Simulation summary

Q: What does HSEsol give for monoclinic Ca36N11HTe18 (space group C2, no. 5)?
A: The formation energy from the elements is -1.44 eV per atom.